First-principles data

- CaPdAl4 (Cmcm): PET-OMat-S (machine-learned potential) (remark: without LO-TO splitting) highest optical phonon frequency at Γ 352 cm^-1
- Au6InGe (Fmmm): DFT-PBEsol V/N 18.0 Å3/atom
- FeMnPt<sub>3</sub>Ni (P4mm, tetragonal): DFT (LDA) (remark: not the ground state) mean density of states in a window of roughly ±0.2 eV centred on E<sub>F</sub> 1.442 states/eV per atom, spin polarisation of the electronic states near the Fermi level 17.70 %, largest atomic spin magnetic moment 2.687 Bohr magnetons, magneto-crystalline anisotropy energy per atom (positive values indicate an easy axis) 0.190 meV per atom, magnetocrystalline anisotropy constant K (K > 0 for an easy axis) 2.269 MJ/m³, orbital moment of the most magnetic element 0.077 Bohr magnetons
- Sb<sub>2</sub>S<sub>2</sub>Se (Immm, orthorhombic): DFT-r2SCAN ΔE<sub>f</sub> -0.20 eV atom⁻¹